Within rev-vdW-DF2, the band of the Si-O stretch of OH bonded to Si (the higher in wavenumber of 2 such; one mode per cell) at the reacting site before the step O-H* + O-HfBr3* → (O)2HfBr2* + HBr (earlier: HfBr4 binds at O-H and loses Br as HBr) on OH-terminated amorphous SiO$_{2}$ (4.1 OH nm⁻²) (1.5 nm² surface cell) (remark: such values missed their lab check in r2SCAN+rVV10; one small patch, and a learned potential made the glass) is found to have a harmonic frequency ω of 1031 cm⁻¹.